With ωB97X-D3(BJ), we obtain for the gas-phase Ru(cod)(CO)₂ + Si₂H₆ oxidative addition yielding Ru(SiH₃)₂(cod)(CO)₂ (cod: 1,5-cyclooctadiene) a Hirshfeld charge on Ru in the product of 0.22 e.